Computed values

With r2SCAN+rVV10//rev-vdW-DF2, we obtain for the reaction SiH2OC(CH3)(CHC(CH3)(O))* → SiHOC(CH3)(CHC(CH3)(O))* + H* on Si-terminated NiSi2(111) (remark: the same calculation in rev-vdW-DF2 missed its lab check) an E_a from the adsorbed reactant of 0.61 eV.
With r2SCAN with HSE06 band edges, we obtain for Ba_Ti in anatase titanium dioxide (atoms exchanged with reservoirs of the pure elements) (remark: not converged with the cell's size; not checked against measurements) an E_form (E_F at midgap) of 7.96 eV and a defect charge state q (E_F at midgap) of 0.00 e.
With ωB97X-D3(BJ), we obtain for the transition state of the gas-phase reaction Si(CH3)3(NHSi(CH3)3) + Si(NH2)4 → Si(CH3)3(NH2) + Si(CH3)3(NHSi(NH2)3) (singlet path; second reactant: a molecular model of an amino group; surface modeled: silicon nitride) a modulus of the imaginary frequency ω‡ of 82 1/cm and a sum of Hirshfeld charges on the atoms of the first reactant of 0.15 e.
With rev-vdW-DF2, we obtain for Ru(10-15): C2H4* → 2 CH2* (remark: this method missed its lab check) an E_a from the adsorbed reactant of 1.09 eV and a transition-state energy relative to the gas-phase reactant of -0.69 eV.